crystal  case  functional  remark  W 4f7/2 binding energy (referenced to the Fermi level, calibrated to one measured line) [eV]  W 4f7/2 relative binding energy (substrate line set to zero) [eV]
clean W(110)  surface W atom (bonded to H and 10 W, and to Si of the adsorbate; level with the adsorbate-free surface's top heavy atom; one of 2 alike) beside reacted SiH3Cl (split into SiH3 (on W) and Cl (on W)), areal coverage of 0.88 per square nanometer  PBEsol ΔSCF on r2SCAN+rVV10 geometries  its lab check passed, but had no case like this; other products may be lower  31.07  -0.32